Computed values

Ca2ZrO4 (#55) by SCAN+rVV10 => electron band mass 0.91 m0
Fe2Ir (#12) by SevenNet-0 (machine-learned potential) (remark: doubtful: it relaxed to a cell whose proportions differ from the given one's by over 8%) => atomic volume 12 Å³/atom
Hf5Te8 (#12) by HSE => electronic density of states near the Fermi level (within about 0.4 eV) 0.370 states/eV per atom
Ta7V6 (R-3m), (10-11) surface, 12.9 Å film by r2SCAN+rVV10 => electron work function 4.2 eV
LiLaC2O6 (#15) by HSE => computed largest eigenvalue gap in the neighborhood of the Fermi level 6.891 eV, computed E_LUMO − E_HOMO 6.891 eV
In3Ga3Se4Te2 (#8), isolated sheet, 2L by r2SCAN+D3(BJ) (remark: doubtful) => EA 4.1 eV
Al3P2As (Pm) by SG4 => computed largest eigenvalue gap in the neighborhood of the Fermi level 1.064 eV, computed E_LUMO − E_HOMO 1.064 eV
Ir2BiSbSe2 (P21) by BLYP => mh* (harmonic average over directions) 0.392 m0
eta-carbide-type Ti3Cu3O, Ag incorporated on the Cu sublattice (6-fold site), 1 of 12 replaced by HSE => electronic density of states near the Fermi level (within about 0.4 eV) 0.596 states/eV per atom
Bi3PS3 (#11), (010) surface, t_film = 4.1 Å by HSE (remark: doubtful: it includes the strain energy of another functional's geometry) => surface energy γ 0.2 J/m2
ordered NbAs0.25P0.75 (#6), Pb incorporated on the As sublattice (site 2 of 2), 1 of 4 replaced by AM05 (remark: doubtful: it includes the strain energy of another functional's geometry) => substitution energy E_sub 3.5 eV
monoclinic Pt3Si by PBEsol+SOC => electronic density of states near the Fermi level (within about 0.4 eV) 0.320 states/eV per atom
CuAl8, (100) film, about 8 Å thick ({110} on the underlying cubic axes), with Co for the outermost Al by HSE => magnetic moment per atom 0.6 μ_B/atom
CrMn2Si (#225) by r²SCAN => electronic density of states near the Fermi level (within about 0.2 eV) 0.637 states/eV per atom, ⟨vF⟩ 2.390 10⁵ m/s
Hf2ZrC3 (#139), (100) surface, t_film = 9.8 Å by r²SCAN => average nearest-neighbor distance 2.214 Å, z_max − z_min of the slab's atomic positions 8.068 Å, shortest nearest-neighbor distance 2.164 Å
Zr2NbSe6 (C2/m) by r2SCAN+SOC (remark: doubtful: it includes the strain energy of another functional's geometry) => formation energy per atom -1.3 eV atom⁻¹